compound & system & functional & remark & highest recoil energy among the slab's oxygen atoms [eV] & highest recoil energy among the slab's hafnium atoms [eV] & highest recoil energy among the slab's fluorine atoms [eV] & highest recoil energy among the slab's hydrogen atoms [eV] \\
\hline
initially bare monoclinic HfO2(-111), after adding 10.7 HF per nm² & one impact of a neutral 50 eV Ar atom, incident along the normal, on a line that passes 1.26 Å from H 0.3 Å below the top and 1.79 Å from F 0.2 Å below the top, slab at 0 K & r2SCAN molecular dynamics & the total energy wasn't well conserved; one trajectory, not a mean & 4.76 & 4.00 & 9.24 & 2.95 \\